DFT results

* NiSi [Pnma], Nb on Si's site: DFT-r2SCAN Nb Bader charge 1.28 e, atomic magnetic moment of niobium 0 Bohr magnetons, relaxation volume 6.4 Å^3, d_min(Nb-Ni) 2.40 angstrom, d_min(Nb-Si) 2.72 angstrom